First-principles data

Task: estimate the r2SCAN result for Fe₂Rh (Cmcm).
Answer: formation energy -0.19 eV per atom

Task: estimate the r2SCAN+rVV10 result for Br₈Li₂PbTh (P1̄).
Answer: formation energy -1.61 eV per atom